First-principles data

We ran harmonic transition-state theory on optB88-vdW//rev-vdW-DF2 on the surface reaction HCOOH(ads) → HCO(ads) + OH(ads) on CO-covered Ru(0001) (9.8 CO per nm²) (1.02 nm² cell) (remark: the same calculation in rev-vdW-DF2 missed its lab check on clean surfaces' barriers; the barrier may be too high, as the path starts above the reactants' lowest state) and found that its log10 k_f(200 °C) in s⁻¹ is 0.7, its log10 k_f(300 °C) in s⁻¹ is 2.6, its log10 k_f(400 °C) in s⁻¹ is 4.0 and its common logarithm of the rate constant of the back reaction in s⁻¹ per site, at 300 °C and unit coverages is 3.0.
We ran HSE06 on r2SCAN geometries on a Zn atom (bonded to 5 O at 1.99 to 2.21 Å) in amorphous InGaZnO4 (cooled at 270 K/ps) (defect-free, quenched sample 2) (remark: such values missed their lab check; a learned potential made the glass) and found that its ⁶⁷Zn NMR quadrupolar coupling parameter C_Q is -19.6 MHz.
When the gas-phase dissociation SiBrI3⁻ → SiBrI2⁻ + I is calculated with ωB97M-V//ωB97X-D3(BJ) (remark: not checked against measurements), the dissociation energy at 0 K is 1.24 eV.
When interstitial H next to interstitial N in wurtzite GaN (P63mc) (charge +1, spin 1/2, about C1 symmetry, nucleus: Ga with 4 N at 1.89 to 1.97 Å, 2.74 Å from the atom with the most spin) is calculated with r2SCAN on HSE06 geometries, the C_Q(⁶⁹Ga) is 44.2 MHz and the N↑ − N↓ in the atom's Voronoi cell is 0.022 electrons.
We ran r2SCAN+rVV10 on the reaction O-SiMe3* + ZrCp(NMe2)3 → O-Zr(C5H5)(NMe2)2* + SiMe3(NMe2) (inhibitor's displacement; following O-H* + SiMe3(NMe2) → O-SiMe3* + HNMe2; the grafted Si is bonded to one O of the surface) on α-cristobalite SiO2(101) with 4.9 single Si-OH groups per nm² (1.63 nm² cell) (remark: not checked against measurements) and found that its E_ads before reaction (negative = bound) is -1.19 eV, its reaction energy with both reactants and products at infinite separation is -0.68 eV, its overall reaction energy at the best site found, separated reactants to separated products is -0.82 eV and its energy of the adsorbed products relative to the separated reactants, before desorption is 0.21 eV.
We ran r2SCAN+rVV10 on vacancy-compensated Yb-doped Pca2₁ HfO2, Yb on 6.25% of cation sites and vacancies on 1.56% of O sites (stress-free, one quasi-random Hf30Yb2O63 cell) (remark: not checked against measurements) and found that its B_VRH is 223 GPa and its Hill-averaged shear modulus is 112 GPa.
We ran r2SCAN on r2SCAN+rVV10 geometries on the reaction Ge-O + H2 → Ge-H + H-O of one molecule with one Ge-O bond in GeO2 (amorphous) (lowest found in a search over such bonds) (remark: the same calculation in r2SCAN+rVV10 missed its lab check on reaction energies; a learned potential made the glass; reducing the cations instead may be far more favourable) and found that its net reaction energy E_rxn (reference: molecule in vacuum and empty glass matrix, negative values favorable) is -0.67 eV.
We ran RPBE on an adsorbed silicon atom on the Si-terminated surface of (10-10)-oriented C40 NbSi2 (top atoms shifted to the lowest form found in the cut's own cell) (remark: not checked against measurements) and found that its effective formation energy (stoichiometric bulk reference, 300 °C) is 0.18 eV.